{"compound": "BaTlO6I", "space_group": "P312", "system": "neutral Cu interstitial, 27-atom cell, from the pure elements", "method": "SevenNet-0 (machine-learned potential)", "remark": "doubtful: a label or description may not fit the structure that was computed", "formation energy E_f [eV]": 0.84}
{"compound": "orthorhombic In₃Ga₃P₄As₂", "space_group": "Pmm2, #25", "system": "neutral V_As defect (next to 2 Ga and 2 In), 24-atom simulation cell, with respect to the elemental phases", "method": "HSE06", "remark": "doubtful: it includes the strain energy of another functional's geometry", "formation energy E_f [eV]": 2.80}
{"compound": "Fe5Co2Ni", "space_group": "Pm", "system": "neutral Co vacancy (8-fold site), 32-atom cell, from the pure elements", "method": "HSE06", "remark": "doubtful: it includes the strain energy of another functional's geometry", "formation energy E_f [eV]": 2.37}
{"compound": "Nb2RhAl3", "space_group": "P63/mmc", "system": "neutral Rh vacancy, 36-atom cell, from the pure elements", "method": "r2SCAN", "formation energy E_f [eV]": 3.26}
{"compound": "tetragonal Ca₄BiTe₂I", "space_group": "I4/mmm, #139", "system": "neutral Hᵢ defect, 32-atom simulation cell, with respect to the elemental phases", "method": "PBEsol", "remark": "doubtful", "formation energy E_f [eV]": 0.90}
{"compound": "tetragonal BaCaSb", "space_group": "P4/nmm, #129", "system": "neutral Ba_Ca defect, 24-atom simulation cell, with respect to the elemental phases", "method": "r2SCAN+SOC", "remark": "doubtful: it includes the strain energy of another functional's geometry", "formation energy E_f [eV]": 0.43}
{"compound": "monoclinic Ge₅Si₂", "space_group": "Cm, #8", "system": "neutral V_Si defect (site 1 of 4), 42-atom host supercell, Ge-rich regime", "method": "r2SCAN", "remark": "doubtful", "formation energy E_f [eV]": 3.18}
{"compound": "Y2Sc5InN8", "space_group": "R3m", "system": "neutral N vacancy (site 6 of 8), 48-atom cell, from the pure elements", "method": "PET-OMat-S (machine-learned potential)", "formation energy E_f [eV]": 1.76}
{"compound": "rhombohedral Pd₃Tl₂Se₂", "space_group": "R3̄m, #166", "system": "neutral V_Tl defect (8-fold site), 28-atom simulation cell, with respect to the elemental phases", "method": "MACE-MPA-0 (machine-learned potential)", "formation energy E_f [eV]": 1.52}
{"compound": "orthorhombic TaNb₂WS₈", "space_group": "Imm2, #44", "system": "neutral V_Nb defect, 24-atom simulation cell, with respect to the elemental phases", "method": "r2SCAN+D3(BJ)", "formation energy E_f [eV]": 6.11}
{"compound": "triclinic Pt₃Cu₇", "space_group": "P1̄, #2", "system": "neutral V_Pt defect (next to 10 Cu and 2 Pt), 30-atom host supercell, Pt-rich regime", "method": "r2SCAN", "formation energy E_f [eV]": 1.62}
{"compound": "orthorhombic Cd₃ZnSSe₃", "space_group": "Amm2, #38", "system": "neutral V_Cd defect (next to 1 S and 3 Se), 32-atom simulation cell, with respect to the elemental phases", "method": "rev-vdW-DF2", "remark": "doubtful: it includes the strain energy of another functional's geometry", "formation energy E_f [eV]": 3.15}
{"compound": "orthorhombic CoNi₃Cu₂Al₆", "space_group": "Amm2, #38", "system": "neutral V_Cu defect (14-fold site), 24-atom simulation cell, with respect to the elemental phases", "method": "MS-PBEl", "remark": "doubtful: it includes the strain energy of another functional's geometry", "formation energy E_f [eV]": 0.58}
{"compound": "trigonal LuPdAs", "space_group": "P31m, #157", "system": "neutral Hᵢ defect, 27-atom simulation cell, with respect to the elemental phases", "method": "AM05", "remark": "doubtful: it includes the strain energy of another functional's geometry", "formation energy E_f [eV]": 0.65}
{"compound": "orthorhombic Ga₅AlP₆", "space_group": "Pmm2, #25", "system": "neutral V_P defect (site 3 of 4), 24-atom simulation cell, with respect to the elemental phases", "method": "r2SCAN", "formation energy E_f [eV]": 3.87}
{"compound": "tetragonal TaCu₂Al", "space_group": "P4mm, #99", "system": "neutral Ta_Al defect, 32-atom simulation cell, with respect to the elemental phases", "method": "r2SCAN+SOC", "formation energy E_f [eV]": 1.02}
{"compound": "cubic HfZrMoZn", "space_group": "F4̄3m, #216", "system": "neutral Hᵢ defect, 32-atom simulation cell, with respect to the elemental phases", "method": "PET-OMat-S (machine-learned potential)", "formation energy E_f [eV]": -0.27}
{"compound": "rhombohedral Ca₂RhPt₃", "space_group": "R3̄m, #166", "system": "neutral Hᵢ defect, 24-atom simulation cell, with respect to the elemental phases", "method": "PBEsol", "formation energy E_f [eV]": 0.20}
{"compound": "triclinic TiSn₂PtSe₈", "space_group": "P1, #1", "system": "neutral V_Se defect (site 3 of 8), 24-atom simulation cell, with respect to the elemental phases", "method": "rev-vdW-DF2", "remark": "doubtful: it includes the strain energy of another functional's geometry", "formation energy E_f [eV]": 1.00}
{"compound": "trigonal Ba₂Sr₇", "space_group": "P3̄1m, #162", "system": "neutral Hᵢ defect, 27-atom host supercell, Ba-rich regime", "method": "SevenNet-l3i5+D3(BJ) (machine-learned potential)", "formation energy E_f [eV]": -0.89}
{"compound": "cubic Rh₃Sn₇", "space_group": "Im3̄m, #229", "system": "neutral Rh_Sn defect (7-fold site), 40-atom host supercell, Rh-rich regime", "method": "PBEsol", "remark": "doubtful", "formation energy E_f [eV]": -0.38}
{"compound": "monoclinic InAl₅P₂As₄", "space_group": "Pm, #6", "system": "neutral V_As defect (site 3 of 4), 24-atom simulation cell, with respect to the elemental phases", "method": "r2SCAN", "formation energy E_f [eV]": 3.66}
{"compound": "rhombohedral Nb₂V₃Al", "space_group": "R3̄m, #166", "system": "neutral Vac_Nb defect, 24-atom simulation cell, with respect to the elemental phases", "method": "LDA", "remark": "doubtful: it includes the strain energy of another functional's geometry", "formation energy E_f [eV]": 4.26}
{"compound": "monoclinic In₂GaP₃", "space_group": "Cm, #8", "system": "neutral V_In defect (site 3 of 4), 36-atom simulation cell, with respect to the elemental phases", "method": "LDA", "remark": "doubtful: it includes the strain energy of another functional's geometry", "formation energy E_f [eV]": 4.08}
{"compound": "monoclinic KIBr₆", "space_group": "C2/m, #12", "system": "neutral Br_I defect, 40-atom simulation cell, with respect to the elemental phases", "method": "r2SCAN", "formation energy E_f [eV]": 0.38}
{"compound": "tetragonal Co₅NiSe₈", "space_group": "I4̄m2, #119", "system": "neutral Niᵢ defect, 28-atom simulation cell, with respect to the elemental phases", "method": "r2SCAN", "formation energy E_f [eV]": 0.62}
{"compound": "cubic Ni₄AgIn", "space_group": "F4̄3m, #216", "system": "neutral V_In defect, 24-atom simulation cell, with respect to the elemental phases", "method": "PBEsol", "remark": "not the ground state; doubtful", "formation energy E_f [eV]": 2.74}
{"compound": "Y5C", "space_group": "R-3m", "system": "neutral C vacancy, 24-atom cell, Y-rich", "method": "HSE06", "remark": "doubtful: it includes the strain energy of another functional's geometry", "formation energy E_f [eV]": 0.46}
{"compound": "tetragonal Mn₂NiGe", "space_group": "P4/mmm, #123", "system": "neutral Mn_Ge defect, 32-atom simulation cell, with respect to the elemental phases", "method": "PET-OMat-S (machine-learned potential)", "formation energy E_f [eV]": 0.90}
{"compound": "monoclinic Hf₂TaSe₃Te₃", "space_group": "Cm, #8", "system": "neutral V_Te defect (next to 2 Hf and 1 Ta), 27-atom simulation cell, with respect to the elemental phases", "method": "r2SCAN+D3(BJ)", "formation energy E_f [eV]": 2.85}
{"compound": "HfSn2SiO8", "space_group": "I-4m2", "system": "neutral Hf vacancy, 48-atom cell, from the pure elements", "method": "vdW-DF-cx", "remark": "doubtful: it includes the strain energy of another functional's geometry", "formation energy E_f [eV]": 16.72}
{"compound": "trigonal TaMo₃S₇Te", "space_group": "P3m1, #156", "system": "neutral Moᵢ defect, 36-atom simulation cell, with respect to the elemental phases", "method": "rev-vdW-DF2", "remark": "doubtful: it includes the strain energy of another functional's geometry", "formation energy E_f [eV]": 2.97}